Calculated properties

When P6/mmm TiB2(10-11) on Fm-3m Al(100) is calculated with r2SCAN+rVV10, the work per unit area to separate the interface into two free surfaces is 2.90 J m⁻², the minimum atom–atom distance between film and substrate is 2.11 angstrom and the contact potential difference Φ(TiB2) − Φ(Al) is 0.302 eV.
When a vertical Mg(OH)2/MoSSe heterostructure of monolayers is calculated with r2SCAN+rVV10, the binding energy per unit area is 15.0 meV/Å^2, the interlayer spacing is 2.49 angstrom and the interfacial dipole step ΔV is -0.176 eV.